Ho4RhIn [F-43m] / r²SCAN / electric field gradient (EFG) V_zz at rhodium nuclei: 10.6 ×10²¹ V/m² / asymmetry parameter of the electric field gradient at Rh: 0.00 / electric field gradient (EFG) V_zz at indium nuclei: 10.8 ×10²¹ V/m² / asymmetry parameter of the electric field gradient at In: 0.00 / magnitude of e²qQ/h at the In site: 202 MHz / maximum indium nuclear quadrupole resonance (NQR) frequency: 33.6 MHz
NbPd2 [I4/mmm] / r²SCAN / electric field gradient (EFG) V_zz at niobium nuclei: -1.90 ×10²¹ V/m² / asymmetry parameter of the electric field gradient at Nb: 0.00 / magnitude of e²qQ/h at the Nb site: 14.7 MHz / maximum niobium nuclear quadrupole resonance (NQR) frequency: 2.46 MHz / electric field gradient (EFG) V_zz at palladium nuclei: -4.45 ×10²¹ V/m² / asymmetry parameter of the electric field gradient at Pd: 0.00
Y5Zr4Co4 [I4/m] / r²SCAN / electric field gradient (EFG) V_zz at zirconium nuclei: 4.37 ×10²¹ V/m² / asymmetry parameter of the electric field gradient at Zr: 0.40 / magnitude of e²qQ/h at the Zr site: 18.6 MHz / maximum zirconium nuclear quadrupole resonance (NQR) frequency: 5.42 MHz / electric field gradient (EFG) V_zz at cobalt nuclei: -3.18 ×10²¹ V/m² / asymmetry parameter of the electric field gradient at Co: 0.08
Sr3ZnRu2O9 [P-3m1] / r²SCAN / electric field gradient (EFG) V_zz at zinc nuclei: -0.087 ×10²¹ V/m² / asymmetry parameter of the electric field gradient at Zn: 0.00 / magnitude of e²qQ/h at the Zn site: 0.257 MHz / maximum zinc nuclear quadrupole resonance (NQR) frequency: 0.077 MHz / electric field gradient (EFG) V_zz at ruthenium nuclei: -0.44 ×10²¹ V/m² / asymmetry parameter of the electric field gradient at Ru: 0.00
FePdCl5 [C2/c] / r2SCAN+U+rVV10 / electric field gradient (EFG) V_zz at iron nuclei: 8.18 ×10²¹ V/m² / asymmetry parameter of the electric field gradient at Fe: 0.46
LaYC [Pmmn] / r2SCAN+rVV10 / electric field gradient (EFG) V_zz at carbon nuclei: -0.68 ×10²¹ V/m² / asymmetry parameter of the electric field gradient at C: 0.94
HfMn4Ga [F-43m] / r²SCAN / electric field gradient (EFG) V_zz at hafnium nuclei: -5.76 ×10²¹ V/m² / asymmetry parameter of the electric field gradient at Hf: 0.00 / magnitude of e²qQ/h at the Hf site: 469 MHz / maximum hafnium nuclear quadrupole resonance (NQR) frequency: 101 MHz / electric field gradient (EFG) V_zz at manganese nuclei: -4.61 ×10²¹ V/m² / asymmetry parameter of the electric field gradient at Mn: 0.60
Ca2NiPd4As3 [P-4m2] / r²SCAN / electric field gradient (EFG) V_zz at calcium nuclei: -0.37 ×10²¹ V/m² / asymmetry parameter of the electric field gradient at Ca: 0.29 / magnitude of e²qQ/h at the Ca site: 0.361 MHz / maximum calcium nuclear quadrupole resonance (NQR) frequency: 0.077 MHz / electric field gradient (EFG) V_zz at nickel nuclei: -4.12 ×10²¹ V/m² / asymmetry parameter of the electric field gradient at Ni: 0.00
Ca2CuGa7 [P4mm] / r²SCAN / electric field gradient (EFG) V_zz at copper nuclei: -3.47 ×10²¹ V/m² / asymmetry parameter of the electric field gradient at Cu: 0.00 / magnitude of e²qQ/h at the Cu site: 18.4 MHz / maximum copper nuclear quadrupole resonance (NQR) frequency: 9.22 MHz
Sn2VI6 [C2/m] / r2SCAN+U+rVV10 / electric field gradient (EFG) V_zz at tin nuclei: 1.36 ×10²¹ V/m² / asymmetry parameter of the electric field gradient at Sn: 0.44 / electric field gradient (EFG) V_zz at vanadium nuclei: -0.77 ×10²¹ V/m² / asymmetry parameter of the electric field gradient at V: 0.57 / magnitude of e²qQ/h at the V site: 0.972 MHz / maximum vanadium nuclear quadrupole resonance (NQR) frequency: 0.201 MHz
In3ZrS6 [P2_1/m] / r²SCAN / electric field gradient (EFG) V_zz at zirconium nuclei: 5.43 ×10²¹ V/m² / asymmetry parameter of the electric field gradient at Zr: 0.27 / magnitude of e²qQ/h at the Zr site: 23.1 MHz / maximum zirconium nuclear quadrupole resonance (NQR) frequency: 6.84 MHz
RbAuUSeS2 [Cmcm] / r2SCAN+rVV10 / electric field gradient (EFG) V_zz at rubidium nuclei: -2.51 ×10²¹ V/m² / asymmetry parameter of the electric field gradient at Rb: 0.48 / magnitude of e²qQ/h at the Rb site: 8.12 MHz / maximum rubidium nuclear quadrupole resonance (NQR) frequency: 4.21 MHz / electric field gradient (EFG) V_zz at selenium nuclei: -9.62 ×10²¹ V/m² / asymmetry parameter of the electric field gradient at Se: 0.50
Sr3Ga2Al4 [C2/m] / r²SCAN / electric field gradient (EFG) V_zz at gallium nuclei: 4.79 ×10²¹ V/m² / asymmetry parameter of the electric field gradient at Ga: 0.29 / magnitude of e²qQ/h at the Ga site: 19.8 MHz / maximum gallium nuclear quadrupole resonance (NQR) frequency: 10.0 MHz
Y2Co2Al [Cmmm] / r²SCAN / electric field gradient (EFG) V_zz at aluminum nuclei: -2.07 ×10²¹ V/m² / asymmetry parameter of the electric field gradient at Al: 0.33 / magnitude of e²qQ/h at the Al site: 7.33 MHz / maximum aluminum nuclear quadrupole resonance (NQR) frequency: 2.15 MHz
Ba4Ga2Te2S5 [P4/mbm] / r2SCAN+rVV10 / electric field gradient (EFG) V_zz at gallium nuclei: 3.43 ×10²¹ V/m² / asymmetry parameter of the electric field gradient at Ga: 0.01 / magnitude of e²qQ/h at the Ga site: 14.2 MHz / maximum gallium nuclear quadrupole resonance (NQR) frequency: 7.09 MHz / electric field gradient (EFG) V_zz at tellurium nuclei: -29.3 ×10²¹ V/m² / asymmetry parameter of the electric field gradient at Te: 0.58
Au5Al [Cmmm] / r²SCAN / electric field gradient (EFG) V_zz at aluminum nuclei: 0.48 ×10²¹ V/m² / asymmetry parameter of the electric field gradient at Al: 0.34 / magnitude of e²qQ/h at the Al site: 1.70 MHz / maximum aluminum nuclear quadrupole resonance (NQR) frequency: 0.500 MHz
ScPt2In [Cmcm] / r²SCAN / electric field gradient (EFG) V_zz at scandium nuclei: 2.73 ×10²¹ V/m² / asymmetry parameter of the electric field gradient at Sc: 0.14 / magnitude of e²qQ/h at the Sc site: 14.5 MHz / maximum scandium nuclear quadrupole resonance (NQR) frequency: 3.10 MHz / electric field gradient (EFG) V_zz at indium nuclei: -8.86 ×10²¹ V/m² / asymmetry parameter of the electric field gradient at In: 0.96
MgInVS4 [Imma] / r²SCAN / electric field gradient (EFG) V_zz at magnesium nuclei: -0.31 ×10²¹ V/m² / asymmetry parameter of the electric field gradient at Mg: 0.56 / magnitude of e²qQ/h at the Mg site: 1.48 MHz / maximum magnesium nuclear quadrupole resonance (NQR) frequency: 0.420 MHz / electric field gradient (EFG) V_zz at indium nuclei: 7.17 ×10²¹ V/m² / asymmetry parameter of the electric field gradient at In: 0.14
CaYPd5P2 [P4/mmm] / r²SCAN / electric field gradient (EFG) V_zz at phosphorus nuclei: 5.60 ×10²¹ V/m² / asymmetry parameter of the electric field gradient at P: 0.00
Al2TiO5 [Cmc2_1] / r²SCAN / electric field gradient (EFG) V_zz at titanium nuclei: 4.22 ×10²¹ V/m² / asymmetry parameter of the electric field gradient at Ti: 0.33 / magnitude of e²qQ/h at the Ti site: 25.2 MHz / maximum titanium nuclear quadrupole resonance (NQR) frequency: 5.34 MHz
CaAsO3 [Cmcm] / r²SCAN / electric field gradient (EFG) V_zz at calcium nuclei: 1.47 ×10²¹ V/m² / asymmetry parameter of the electric field gradient at Ca: 0.47 / magnitude of e²qQ/h at the Ca site: 1.45 MHz / maximum calcium nuclear quadrupole resonance (NQR) frequency: 0.303 MHz / electric field gradient (EFG) V_zz at arsenic nuclei: 14.2 ×10²¹ V/m² / asymmetry parameter of the electric field gradient at As: 0.97
NiIr [R-3m] / r²SCAN / electric field gradient (EFG) V_zz at nickel nuclei: 1.41 ×10²¹ V/m² / asymmetry parameter of the electric field gradient at Ni: 0.00 / magnitude of e²qQ/h at the Ni site: 5.52 MHz / maximum nickel nuclear quadrupole resonance (NQR) frequency: 2.76 MHz
Rb3Y2CrSe6 [C2/m] / r2SCAN+rVV10 / electric field gradient (EFG) V_zz at yttrium nuclei: 2.51 ×10²¹ V/m² / asymmetry parameter of the electric field gradient at Y: 0.06 / electric field gradient (EFG) V_zz at chromium nuclei: -0.40 ×10²¹ V/m² / asymmetry parameter of the electric field gradient at Cr: 0.78 / magnitude of e²qQ/h at the Cr site: 1.45 MHz / maximum chromium nuclear quadrupole resonance (NQR) frequency: 0.797 MHz
K2U7O22 [Pbam] / r²SCAN / electric field gradient (EFG) V_zz at potassium nuclei: -0.26 ×10²¹ V/m² / asymmetry parameter of the electric field gradient at K: 0.70 / magnitude of e²qQ/h at the K site: 0.382 MHz / maximum potassium nuclear quadrupole resonance (NQR) frequency: 0.206 MHz
Nd2CoPtO6 [P21/c] / r2SCAN+U / electric field gradient (EFG) V_zz at cobalt nuclei: 8.90 ×10²¹ V/m² / asymmetry parameter of the electric field gradient at Co: 0.66 / magnitude of e²qQ/h at the Co site: 90.4 MHz / maximum cobalt nuclear quadrupole resonance (NQR) frequency: 18.5 MHz
SrZnPoO5 [C2/c] / r²SCAN / electric field gradient (EFG) V_zz at strontium nuclei: 12.9 ×10²¹ V/m² / asymmetry parameter of the electric field gradient at Sr: 0.06 / magnitude of e²qQ/h at the Sr site: 95.1 MHz / maximum strontium nuclear quadrupole resonance (NQR) frequency: 15.8 MHz / electric field gradient (EFG) V_zz at zinc nuclei: 2.87 ×10²¹ V/m² / asymmetry parameter of the electric field gradient at Zn: 0.19
Ca2PdSi2 [C2/m] / r²SCAN / electric field gradient (EFG) V_zz at palladium nuclei: 5.56 ×10²¹ V/m² / asymmetry parameter of the electric field gradient at Pd: 0.28 / magnitude of e²qQ/h at the Pd site: 88.7 MHz / maximum palladium nuclear quadrupole resonance (NQR) frequency: 26.2 MHz
MgTlP [R-3m] / r2SCAN+rVV10 / electric field gradient (EFG) V_zz at magnesium nuclei: 0.52 ×10²¹ V/m² / asymmetry parameter of the electric field gradient at Mg: 0.00 / magnitude of e²qQ/h at the Mg site: 2.51 MHz / maximum magnesium nuclear quadrupole resonance (NQR) frequency: 0.753 MHz / electric field gradient (EFG) V_zz at thallium nuclei: -7.54 ×10²¹ V/m² / asymmetry parameter of the electric field gradient at Tl: 0.00
TiTa2P [Cmcm] / r²SCAN / electric field gradient (EFG) V_zz at titanium nuclei: 2.85 ×10²¹ V/m² / asymmetry parameter of the electric field gradient at Ti: 0.44 / magnitude of e²qQ/h at the Ti site: 17.0 MHz / maximum titanium nuclear quadrupole resonance (NQR) frequency: 3.58 MHz / electric field gradient (EFG) V_zz at tantalum nuclei: -13.6 ×10²¹ V/m² / asymmetry parameter of the electric field gradient at Ta: 0.78
K4Ti4OBr12 [C2/m] / r2SCAN+U+rVV10 / electric field gradient (EFG) V_zz at oxygen nuclei: -2.70 ×10²¹ V/m² / asymmetry parameter of the electric field gradient at O: 0.06 / magnitude of e²qQ/h at the O site: 1.67 MHz / maximum oxygen nuclear quadrupole resonance (NQR) frequency: 0.500 MHz
C6H8Mn3O10P2 [P2_1/c] / r2SCAN+rVV10 / electric field gradient (EFG) V_zz at phosphorus nuclei: -3.55 ×10²¹ V/m² / asymmetry parameter of the electric field gradient at P: 0.06
Sr5Sb2OS [P4/mmm] / r2SCAN+rVV10 / electric field gradient (EFG) V_zz at antimony nuclei: 0.58 ×10²¹ V/m² / asymmetry parameter of the electric field gradient at Sb: 0.00 / magnitude of e²qQ/h at the Sb site: 7.68 MHz / maximum antimony nuclear quadrupole resonance (NQR) frequency: 2.30 MHz / electric field gradient (EFG) V_zz at oxygen nuclei: 4.75 ×10²¹ V/m² / asymmetry parameter of the electric field gradient at O: 0.00